First-principles data

AlBP2 (space group P3m1) by PBEsol on HSE06 bands+SOC => in-plane (ab) hole mobility at room temperature 332.7 cm2/V·s, μ_h (∥ c, 300 K) 151.2 cm2/V·s, mean in-plane hole mobility at room temperature (plane of strain) 242.0 cm2/V·s, 300 K hole mobility in the direction normal to the strained plane 332.7 cm2/V·s
ordered Sc0.5Al0.5N (space group R-3m, No. 166) by PBEsol on HSE06 bands+SOC (remark: doubtful) => in-plane (ab) hole mobility at room temperature 181.6 cm2/V·s, μ_h (∥ c, 300 K) 626.0 cm2/V·s, mean in-plane hole mobility at room temperature (plane of strain) 181.6 cm2/V·s, 300 K hole mobility in the direction normal to the strained plane 626.0 cm2/V·s
InAlN2 (space group R3m) by PBEsol on HSE06 bands+SOC => in-plane (ab) hole mobility at room temperature 66.67 cm2/V·s, μ_h (∥ c, 300 K) 12.97 cm2/V·s, mean in-plane hole mobility at room temperature (plane of strain) 66.67 cm2/V·s, 300 K hole mobility in the direction normal to the strained plane 12.97 cm2/V·s
GaBPSb (space group P3m1, No. 156) by PBEsol on HSE06 bands+SOC => in-plane (ab) hole mobility at room temperature 2386 cm2/V·s, μ_h (∥ c, 300 K) 728.5 cm2/V·s, hole mobility along the stress direction at room temperature 728.5 cm2/V·s, average hole mobility perpendicular to the stress at room temperature 2386 cm2/V·s
delafossite silver indium oxide (space group R-3m, No. 166) by PBEsol on HSE06 bands+SOC (remark: doubtful) => in-plane (ab) hole mobility at room temperature 18.35 cm2/V·s, μ_h (∥ c, 300 K) 14.20 cm2/V·s, mean in-plane hole mobility at room temperature (plane of strain) 18.35 cm2/V·s, 300 K hole mobility in the direction normal to the strained plane 14.20 cm2/V·s
BaAlSiH (space group P3m1) by PBEsol on HSE06 bands+SOC => in-plane (ab) hole mobility at room temperature 122.5 cm2/V·s, μ_h (∥ c, 300 K) 68.97 cm2/V·s, hole mobility along the stress direction at room temperature 68.97 cm2/V·s, average hole mobility perpendicular to the stress at room temperature 122.5 cm2/V·s
wurtzite AlN (space group P63mc) by PBEsol on HSE06 bands+SOC => in-plane (ab) hole mobility at room temperature 26.92 cm2/V·s, μ_h (∥ c, 300 K) 154.2 cm2/V·s, mean in-plane hole mobility at room temperature (plane of strain) 26.92 cm2/V·s, 300 K hole mobility in the direction normal to the strained plane 154.2 cm2/V·s; vs experiment: hole mobility = 14 cm²/(V s) (wurtzite, highest value), hole mobility = 14 cm²/(V s) (298 K)
wurtzite zinc sulphide (space group P63mc, No. 186) by PBEsol on HSE06 bands+SOC => in-plane (ab) hole mobility at room temperature 46.13 cm2/V·s, μ_h (∥ c, 300 K) 30.81 cm2/V·s, hole mobility along the stress direction at room temperature 30.81 cm2/V·s, average hole mobility perpendicular to the stress at room temperature 46.13 cm2/V·s; vs experiment: ZnS (cubic, F-43m): hole mobility = 0.001 m²/(V s) (298 K); ZnS (phase not stated): hole mobility = 10 cm²/(V s) (300 K, high purity)